Formula	Symmetry	Case	Method	Remark	Highest Γ-point phonon frequency [cm-1]
CoAlSb	F-43m	-	SevenNet-l3i5 (machine-learned potential)	without LO-TO splitting	258
CaYIrRh3	R3m	+1.2% shear strain between [0001] and [1-100]	r²SCAN	without LO-TO splitting	255